Simulation summary

Calculations on the (001) surface of Ba3Hf2S7 (space group I4/mmm) (ending in S over Ba) with r2SCAN+rVV10 yield a computed surface electronic gap of 0.86 eV. Calculations on a neutral Ba vacancy in BaNb2O6 (space group Pbam) (Ba-rich) with DFT-r2SCAN yield a net magnetic moment change Δμ of 0.0 Bohr magnetons. Calculations on a F vacancy defect in tin(IV) fluoride (space group I4/mmm) (on the 4e position, fractional coordinates 0, 0, 0.25) with DD-RSH-CAM (remark: further charges may be stable) yield a (+1/-1) level relative to the valence band maximum of 7.17 eV and a (+1/-1) level's depth below the conduction band minimum of 2.37 eV. With r2SCAN with HSE06 band edges, we obtain for interstitial Sc in Sc<sub>4</sub>In<sub>2</sub>O<sub>9</sub> (space group P-3c1) (remark: further charges may be stable) an emission bandwidth at room temperature for hole capture by a center of charge +2 of 0.61 eV. With DFT-r2SCAN, we obtain for a random alloy of Pt<sub>3</sub>In<sub>0.75</sub>Mn<sub>0.25</sub> (space group Pm-3m) a ΔE<sub>mix</sub> of 9.7 meV atom⁻¹, a regular-solution interaction parameter of 0.207 eV per shared site, a net magnetic spin moment μ<sub>spin</sub> of 0.30 μB/atom, a ρ<sub>calc</sub> of 17.9 g/cm3 and a volume in excess of the Vegard's law prediction of 0.2 %. Calculations on the (102) tetragonal Ba<sub>2</sub>YCu<sub>3</sub>O<sub>6</sub> surface (O (out of CuO<sub>2</sub>) termination above Y) with DFT-r2SCAN yield a WF of 4.28 eV. Calculations on substitutional N on the C site in rhombohedral boron carbide (6c site (0, 0, 0.11), most favorable growth conditions for this defect) with r2SCAN with HSE06 band edges yield a formation energy at the VBM for charge state +1 of 1.46 eV, a formation energy at the VBM for charge state 0 of 3.01 eV and a formation energy at the VBM for charge state -1 of 5.63 eV. Calculations on a Ba vacancy defect in double perovskite Ba<sub>2</sub>YSbO<sub>6</sub> with r2SCAN with HSE06 band edges (remark: further charges may be stable) yield a luminescence band width at room temperature for capture of an electron by the defect with charge -1 of 0.61 eV. With r2SCAN with HSE06 band edges, we obtain for N on S's site in Cu2ZnSiS4 (space group Pmn21) (site 2a at 0 0.68 0.34, in the growth that favours it most) (remark: further charges may be stable) a formation energy at the VBM for charge state 0 of 2.35 eV and a formation energy at the VBM for charge state -1 of 3.05 eV. Calculations on beta-strontium cyanamide (space group R-3m) with r2SCAN with HSE06 band edges yield a Fermi-level limit for hole doping measured upward from the top of the valence band of 1.20 eV and a depth of the n-type pinning level below E<sub>C</sub> of -0.59 eV. Calculations on substitutional N on the S site in tungsten sulfoselenide (space group P-3m1) with r2SCAN+rVV10 with HSE06 band edges yield a number of unpaired spins in charge state 0 of 1 and a number of unpaired spins in charge state -1 of 0.00. Calculations on substitutional S on the As site in SrGa<sub>2</sub>As<sub>2</sub> (space group P2/m) (Wyckoff 2n, x = 0.24, y = 0.5, z = 0.02) with DD-RSH-CAM yield a (+1/0) level relative to the valence band maximum of 0.88 eV and a (+1/0) level's depth below the conduction band minimum of 0.00 eV. With DD-RSH-CAM, we obtain for substitutional Cr on the Ag site in Ag<sub>10</sub>Si<sub>3</sub>S<sub>11</sub> (space group P-1) (atomic position 2i: 0.01, 0.27, 0.31) a (+1/0) level's depth below the conduction band minimum of 0.55 eV. Calculations on a neutral Al vacancy defect in Mn<sub>2</sub>CoAl (space group F-43m) (under aluminum-rich conditions) with DFT-r2SCAN yield an unrelaxed formation energy E<sub>f</sub> of 3.38 eV and a net magnetic moment change Δμ of -2.8 Bohr magnetons. Calculations on RbPaF6 (space group Cmme) with DFT-HSE06 yield a computed monolayer band gap of 6.49 eV. With DFT-r2SCAN, we obtain for the (100) Heusler Ni<sub>2</sub>MnSn surface (2 Ni termination above MnSn) a WF of 4.37 eV. With r2SCAN with HSE06 band edges, we obtain for a Ge vacancy defect in Pb<sub>3</sub>GeO<sub>5</sub> (space group P2<sub>1</sub>) a (+3/+2) level relative to the valence band maximum of 0.75 eV, a (+3/+2) level's depth below the conduction band minimum of 2.55 eV, a (-1/-2) level relative to the valence band maximum of 1.35 eV, a (-1/-2) level's depth below the conduction band minimum of 1.96 eV, a (-2/-4) level relative to the valence band maximum of 1.68 eV and a (-2/-4) level's depth below the conduction band minimum of 1.63 eV. Calculations on a complex of substitutional Si on the Hf site and substitutional Si on the Hf site in m-hafnia with DFT-HSE06 (remark: some electrons of Si_Hf–Si_Hf(-4) may be the host's own; Si_Hf–Si_Hf(-4) may not be converged) yield a (-2/-4) level relative to the valence band maximum of 5.42 eV and a (-2/-4) level's depth below the conduction band minimum of 0.27 eV. Calculations on a (310) slab of UFe4P12 (space group Im-3) (P termination above 2 Fe, from the bulk band edges) with DFT-r2SCAN yield an electron affinity of 4.57 eV. Calculations on substitutional Mg on the In site in cubic indium(III) oxide with DFT-HSE06 yield a net spin moment at charge 0 of 1 Bohr magnetons and a net spin moment at charge -1 of 0 Bohr magnetons. With r2SCAN with HSE06 band edges, we obtain for an interstitial H atom in Cu<sub>2</sub>ZnSiTeS<sub>3</sub> (space group Cm) (under the most favorable growth conditions for the defect) a formation energy at the VBM for charge state +1 of 1.18 eV and a formation energy at the VBM for charge state -1 of 2.34 eV. With DFT-r2SCAN, we obtain for a (100) slab of TbNi4Au (space group F-43m) (2 Ni termination above Tb and, on the other side, Au termination above 2 Ni) a mean surface energy γ of 2.01 J/m² and a mean direction-averaged surface stress (tensile positive) of 1.1 N/m. With DFT-r2SCAN, we obtain for a random alloy of Ti<sub>0.5</sub>Zr<sub>0.5</sub> (space group P6<sub>3</sub>/mmc) a cell volume per atom of 20.4 Å³ per atom. With r2SCAN+rVV10, we obtain for the (110) surface of KB5O7(OH)2·H2O (space group P21/c) (ending in H over BO) a γ<sub>surf</sub> of 0.43 J/m². With DD-RSH-CAM, we obtain for substitutional S on the P site in HgPbP<sub>14</sub> (space group Pnma) (8d site (0.14, 0.05, 0.14)) a (+1/-1) level relative to the valence band maximum of 1.63 eV and a (+1/-1) level's depth below the conduction band minimum of 0.48 eV. Calculations on the (01-12) Ba<sub>3</sub>SrTa<sub>2</sub>O<sub>9</sub> surface (space group P-3m1) (half a layer of O termination above Ta) with DFT-r2SCAN yield an out-of-plane displacement of outer oxygen atoms (positive away from the slab centre) of 0.20 Å. Calculations on Ni on Zn's site in BaZn2Si2O7 (space group Cmcm) with r2SCAN with HSE06 band edges yield a number of unpaired spins in charge state +1 of 3, a number of unpaired spins in charge state 0 of 2 and a number of unpaired spins in charge state -1 of 1. With DFT-r2SCAN, we obtain for Ge and Pt on each other's sites in orthorhombic platinum monogermanide (charge: 0) a ΔE for site exchange of a nearby atom pair of 2.38 eV. Calculations on antisite Bi on the Sr sublattice in SrBiS<sub>2</sub>F (space group P4/nmm) with DFT-HSE06 (remark: further charges may be stable; By its imaginary polar vibration the perfect crystal would distort at 0 K, and these numbers are for the undistorted form) yield a (+1/0) level relative to the valence band maximum of 1.22 eV and a (+1/0) level's depth below the conduction band minimum of 0.00 eV. With DFT-HSE06, we obtain for Be on Si's site next to Ti on Si's site in 4H-SiC (space group P63mc) a (0/-1) level relative to the valence band maximum of 0.43 eV, a (0/-1) level's depth below the conduction band minimum of 2.71 eV, a (-1/-2) level relative to the valence band maximum of 1.04 eV and a (-1/-2) level's depth below the conduction band minimum of 2.10 eV. Calculations on the (001) BeSiP<sub>2</sub> surface (space group I-42d) (half a layer of P termination above BeSi, from the bulk band edges) with DFT-r2SCAN yield an electron affinity of 4.58 eV. Calculations on a (100)-oriented surface of filled skutterudite Ru$_{4}$CeP$_{12}$ (outermost layer 4 P, subsurface 4 Ru, from the bulk band edges) with DFT-HSE06 yield an ionisation energy of 5.14 eV.